Computed values

When ordered Ge₀.₅SiSn₀.₅C [I4̄m2] is calculated with AM05, the D(E) averaged from about 0.2 eV below to about 0.2 eV above EF is 0.223 states/eV per atom.

When TaMoSi₂C₄ [P3m1] (at 4 GPa) is calculated with PBEsol+SOC, the D(E) averaged from about 0.2 eV below to about 0.2 eV above EF is 0.431 states/eV per atom.

We ran LDA on ZrNi4In [F-43m] and found that its D(E) averaged from about 0.2 eV below to about 0.2 eV above EF is 0.831 states/eV per atom.

When zirconium niobium carbide (ZrNb₃C₄) [Pmmm] is calculated with HSE06, the D(E) averaged from about 0.2 eV below to about 0.2 eV above EF is 0.286 states/eV per atom.

When intermetallic V₅In [Cmmm] is calculated with r2SCAN, the D(E) averaged from about 0.2 eV below to about 0.2 eV above EF is 0.749 states/eV per atom, the unscreened plasma energy averaged over polarisation directions is 3.160 eV and the (ρλ)_avg over directions is 14.50 10⁻¹⁶ Ω m².

When Co2AlSi2 [P-3m1] is calculated with rSCAN, the D(E) averaged from about 0.2 eV below to about 0.2 eV above EF is 0.287 states/eV per atom.

We ran r2SCAN+rVV10 on niobium ruthenium silicide (NbRuSi) [P6̄m2] (+1% biaxial strain in the (10-10) plane) and found that its D(E) averaged from about 0.2 eV below to about 0.2 eV above EF is 0.502 states/eV per atom, its mean carrier speed at the Fermi energy is 5.548 10⁵ m/s, its strain energy is 3.550 meV per atom and its average in-plane stress (σxx + σyy)/2 (tensile > 0) is 3.736 GPa.

We ran r2SCAN on rhombohedral perovskite LaCuO₃ (+2.4% uniaxial strain along [11-20]) and found that its D(E) averaged from about 0.2 eV below to about 0.2 eV above EF is 0.255 states/eV per atom, its strain energy is 3.122 meV per atom and its uniaxial normal stress (compression negative) is 3.974 GPa.

We ran r2SCAN on intermetallic IrRuCu₂Al₄ [P3m1] and found that its D(E) averaged from about 0.2 eV below to about 0.2 eV above EF is 0.427 states/eV per atom.

We ran LDA on Ti₃Ir₂ZnGa₂Al [Amm2] and found that its D(E) averaged from about 0.2 eV below to about 0.2 eV above EF is 0.741 states/eV per atom.

We ran PBEsol on ZrAu2Al [Fm-3m] and found that its D(E) averaged from about 0.2 eV below to about 0.2 eV above EF is 0.339 states/eV per atom, its mean carrier speed at the Fermi energy is 6.985 10⁵ m/s, its unscreened plasma energy averaged over polarisation directions is 5.362 eV and its (ρλ)_avg over directions is 13.80 10⁻¹⁶ Ω m².

We ran LDA on ordered Sn₀.₅Ge₀.₅ [P3m1] and found that its D(E) averaged from about 0.2 eV below to about 0.2 eV above EF is 0.154 states/eV per atom.

We ran r2SCAN on vanadium molybdenum germanide (VMo₅Ge₂) [P4̄m2] (on the lattice of TiMo5Ge2) and found that its D(E) averaged from about 0.2 eV below to about 0.2 eV above EF is 0.527 states/eV per atom.

We ran HSEsol on Sn₄PbGeSi₂ [Cm] (+3% biaxial strain in the (001) plane) and found that its D(E) averaged from about 0.2 eV below to about 0.2 eV above EF is 0.044 states/eV per atom, its strain energy is 14.85 meV per atom and its average in-plane stress (σxx + σyy)/2 (tensile > 0) is 2.692 GPa.

We ran HSE06 on Sn2GePb5 [Cmm2] and found that its D(E) averaged from about 0.2 eV below to about 0.2 eV above EF is 0.146 states/eV per atom.

We ran SCAN+rVV10 on intermetallic MnAu₂ [I4/mmm] and found that its D(E) averaged from about 0.2 eV below to about 0.2 eV above EF is 0.296 states/eV per atom, its mean carrier speed at the Fermi energy is 8.959 10⁵ m/s, its spin polarization near EF is -4.82 % and its largest on-site spin moment is 4.074 μ_B. Experimentally, MnAu2 (I4/mmm) has an ordered moment of 3.04 μB (tetragonal, for Mn, 290 K).

When C15 TaCr₂ (-2% uniaxial strain along [111]) is calculated with LAK, the D(E) averaged from about 0.2 eV below to about 0.2 eV above EF is 0.783 states/eV per atom, the strain energy is 4.728 meV per atom and the uniaxial normal stress (compression negative) is -5.280 GPa.

We ran HSE06 on ordered Ba₀.₅Ca₀.₅ [Pmmn] (on the lattice of BaSr) and found that its D(E) averaged from about 0.2 eV below to about 0.2 eV above EF is 0.955 states/eV per atom and its mean carrier speed at the Fermi energy is 2.546 10⁵ m/s.

We ran LDA on intermetallic Ti₃Mo [Immm] and found that its D(E) averaged from about 0.2 eV below to about 0.2 eV above EF is 1.368 states/eV per atom and its mean carrier speed at the Fermi energy is 2.765 10⁵ m/s.

When YNb2Ru3 [P4/mmm] is calculated with rev-vdW-DF2, the D(E) averaged from about 0.2 eV below to about 0.2 eV above EF is 0.968 states/eV per atom.

When Hf₂V₂CN₂ [Imm2] is calculated with r2SCAN, the D(E) averaged from about 0.2 eV below to about 0.2 eV above EF is 0.535 states/eV per atom.

When intermetallic VPt [Pm3̄m] is calculated with WC, the D(E) averaged from about 0.2 eV below to about 0.2 eV above EF is 1.741 states/eV per atom and the largest on-site spin moment is 1.597 μ_B.

We ran PBEsol on RuB [P-6m2] (-1% biaxial strain in the (10-10) plane) and found that its D(E) averaged from about 0.2 eV below to about 0.2 eV above EF is 0.276 states/eV per atom, its mean carrier speed at the Fermi energy is 6.657 10⁵ m/s, its strain energy is 4.571 meV per atom and its average in-plane stress (σxx + σyy)/2 (tensile > 0) is -7.443 GPa.

When titanium niobium phosphide (TiNbP₂) [R3m] is calculated with PBEsol, the D(E) averaged from about 0.2 eV below to about 0.2 eV above EF is 0.628 states/eV per atom, the mean carrier speed at the Fermi energy is 3.606 10⁵ m/s, the VRH shear modulus G is 89.17 GPa, the Young's modulus (Voigt–Reuss–Hill average) is 227.4 GPa, the elastic stiffness coefficient c11 is 263.3 GPa and the elastic stiffness coefficient c12 is 90.03 GPa.

When intermetallic ZrTaFe₂ [P4/mmm] is calculated with PBEsol, the D(E) averaged from about 0.2 eV below to about 0.2 eV above EF is 0.737 states/eV per atom, the mean carrier speed at the Fermi energy is 3.294 10⁵ m/s, the spin polarization near EF is 61.68 % and the largest on-site spin moment is 0.733 μ_B.

We ran vdW-DF2 on intermetallic RhNi [P4/mmm] and found that its D(E) averaged from about 0.2 eV below to about 0.2 eV above EF is 2.019 states/eV per atom and its mean carrier speed at the Fermi energy is 2.721 10⁵ m/s.

When BaPdAsO₆ [P312] is calculated with rMS-RPBEl, the D(E) averaged from about 0.2 eV below to about 0.2 eV above EF is 0.606 states/eV per atom.

When Cd₃S₂Se [Immm] (at 1 GPa) is calculated with LDA, the D(E) averaged from about 0.2 eV below to about 0.2 eV above EF is 0.198 states/eV per atom.

When La3Tl2Ga [P-3m1] is calculated with PBEsol, the D(E) averaged from about 0.2 eV below to about 0.2 eV above EF is 0.843 states/eV per atom, the VRH shear modulus G is 19.94 GPa, the Young's modulus (Voigt–Reuss–Hill average) is 53.40 GPa, the elastic stiffness coefficient c11 is 90.69 GPa, the elastic stiffness coefficient c12 is 42.68 GPa and the elastic stiffness coefficient c13 is 32.37 GPa.

We ran SG4 on Ti2W3 [R-3m] (+3% biaxial strain in the (0001) plane) and found that its D(E) averaged from about 0.2 eV below to about 0.2 eV above EF is 1.189 states/eV per atom, its strain energy is 28.59 meV per atom and its average in-plane stress (σxx + σyy)/2 (tensile > 0) is 9.432 GPa.

We ran PBEsol on intermetallic NbPt₂ [Fd3̄m] and found that its D(E) averaged from about 0.2 eV below to about 0.2 eV above EF is 1.101 states/eV per atom, its VRH shear modulus G is 129.9 GPa, its Young's modulus (Voigt–Reuss–Hill average) is 335.3 GPa, its elastic stiffness coefficient c11 is 389.6 GPa, its elastic stiffness coefficient c12 is 205.6 GPa and its elastic stiffness coefficient c44 is 163.7 GPa.

When intermetallic Sc₂MoZn₅ [I4mm] is calculated with HSE06, the D(E) averaged from about 0.2 eV below to about 0.2 eV above EF is 0.528 states/eV per atom.